* HfPtSi₂ in Pmn2₁, orthorhombic, arsenic on the silicon site (As_Si) (next to 3 Hf, 4 Pt and 3 Si), 1 of 16 replaced: PET-MAD-S 1.6 (machine-learned potential) ΔE_sub 0.90 eV
* ordered Cd0.4Zn0.6S in No. 8, boron atom occupying a zinc lattice site (site 2 of 3), 1 in every 9 substituted: PW91 (remark: doubtful: it includes the strain energy of another functional's geometry) ΔE_sub 3.28 eV
* LiCr3O8 in Pnnm, Mg substituting for Li, 1 in 4: r²SCAN+rVV10 (remark: not the ground state; doubtful: it includes the strain energy of another functional's geometry) ΔE_sub -1.50 eV
* Al₂B₂N₂AsP in P-6m2, hexagonal, selenium on the phosphorus site (Se_P), 1 of 4 replaced: PBE+D3(BJ) ΔE_sub 1.43 eV
* Ba₂YCu₃O₈ in P4/mmm, tetragonal, lanthanum on the barium site (La_Ba), 1 of 4 replaced: DFT-r2SCAN (remark: doubtful: it includes the strain energy of another functional's geometry) ΔE_sub -3.64 eV
* YSc₂N₃ in C2/m, monoclinic, calcium on the yttrium site (Ca_Y), 1 of 5 replaced: DFT-PBEsol ΔE_sub 2.56 eV
* ordered SrHf₀.₅Ti₀.₅O₃ in I4/m, tetragonal, potassium on the strontium site (K_Sr), 1 of 6 replaced: DFT-PBE ΔE_sub 4.31 eV
* zinc-blende ZnSe, gold on the zinc site (Au_Zn), 1 of 16 replaced: PBE+D3(BJ) (remark: doubtful: it includes the strain energy of another functional's geometry) ΔE_sub 2.29 eV
* rhombohedral BFO in R3c, rhombohedral, lead on the bismuth site (Pb_Bi), 1 of 6 replaced: WC (remark: doubtful: it includes the strain energy of another functional's geometry) ΔE_sub 0.67 eV
* In4AlP3Sb2 in Cm, Te substituting for Sb (next to 3 Al and 1 In), 1 in 6: PET-OMAD-S (machine-learned potential) ΔE_sub -0.40 eV
* ordered Ge₀.₅Si₂.₅N₄ in R-3m, rhombohedral, oxygen on the nitrogen site (O_N) (next to 4 Si), 1 of 16 replaced: MACE-MPA-0 (machine-learned potential) ΔE_sub -1.68 eV
* ordered In₀.₅Al₀.₅BP₂ in Amm2, orthorhombic, tin on the aluminum site (Sn_Al) (site 1 of 2), 1 of 4 replaced: SevenNet-l3i5 (machine-learned potential) (remark: doubtful: it relaxed to a cell whose proportions differ from the given one's by over 8%) ΔE_sub 1.54 eV
* GaIn2P2As in P3m1, Zn substituting for Ga, 1 in 4: DFT (LDA) ΔE_sub 0.76 eV
* ZrSn₂S₄Se₂ in P3m1, trigonal, niobium on the zirconium site (Nb_Zr), 1 of 4 replaced: LAK (remark: doubtful: it includes the strain energy of another functional's geometry) ΔE_sub 2.34 eV
* ordered Ga₀.₆Al₀.₄As in Cm, monoclinic, silicon on the gallium site (Si_Ga) (site 1 of 3), 1 of 9 replaced: DFT-r2SCAN (remark: doubtful) ΔE_sub 1.70 eV
* hexagonal La2O3 in P-3m1, As substituting for O (4-fold site), 1 in 18: r²SCAN+D3(BJ) (remark: doubtful: it includes the strain energy of another functional's geometry) ΔE_sub 8.15 eV
* CdZnSSe in P3m1, Cu substituting for Zn (site 3 of 3), 1 in 9: MACE-MPA-0 (machine-learned potential) ΔE_sub 1.36 eV
* rock-salt zirconium mononitride, carbon on the nitrogen site (C_N), 1 of 16 replaced: DFT-r2SCAN (remark: doubtful) ΔE_sub 1.41 eV
* indium metal (In) in Fm-3m, cubic, substitutional cadmium impurity (Cd_In), 1 of 27 replaced: SevenNet-0 (machine-learned potential) ΔE_sub 0.07 eV
* sulvanite-type copper tantalum sulfide, selenium on the sulfur site (Se_S), 1 of 16 replaced: DFT-PBE ΔE_sub 0.21 eV
* Ta2W2GeSi7 in Cm, Al substituting for Ge, 1 in 4: PET-OMat-S (machine-learned potential) ΔE_sub 0.00 eV
* rock-salt lithium chloride, platinum on the lithium site (Pt_Li), 1 of 16 replaced: DFT-PBEsol ΔE_sub 5.75 eV
* WVS₄ in P-6m2, hexagonal, iron on the tungsten site (Fe_W), 1 of 4 replaced: vdW-DF-cx (remark: doubtful: it includes the strain energy of another functional's geometry) ΔE_sub 2.48 eV
* GaAl₃N₃P in P3m1, trigonal, indium on the aluminum site (In_Al) (next to 1 N), 1 of 12 replaced: DFT-PBE ΔE_sub 2.53 eV